DFT results

According to G₀W₀@HSE06 (with r²SCAN's spin-orbit coupling added), cadmium oxyorthosilicate (P4/nmm) (start: HSE06) has a lowest direct QP gap from one-shot GW on HSE06 with spin-orbit interaction included of 3.33 eV and a minimum direct gap minus fundamental gap (G0W0 on HSE06, with spin-orbit coupling) of 0.00 eV.